First-principles data

r²SCAN+rVV10 run on NiCl₂(101̄4) with a single NiCl₂ unit added, added Ni atom (originally bonded to 4 Cl) carrying 1 DME (DME = 1,2-dimethoxyethane), 1.44 nm² cell finished: QTAIM charge of the Ni atom = 1.15 e, total Bader charge of the ligands = 0.12 e, displacement of the Ni atom away from the surface = 0.44 angstrom, d_min(Ni–surface) = 2.26 angstrom, residual coordination number of the Ni atom to the surface = 2
r²SCAN+rVV10 run on cadmoselite (CdSe), substitutional nickel on the cadmium site finished: Q_Bader(Ni), q = +1 = 0.73 e, Q_Bader(Ni), q = 0 = 0.74 e
r2SCAN run on rhombohedral BaTiO3 (R3m), Ni on Ba's site (remark: this charge state isn't settled) finished: Q_Bader(Ni), q = 0 = 1.22 e
r²SCAN+rVV10 run on ordered AlSb₀.₅As₀.₅ (P4̄m2), substitutional nickel on the aluminum site, an ordered alloy finished: Q_Bader(Ni), q = 0 = 0.19 e, Q_Bader(Ni), q = -1 = 0.25 e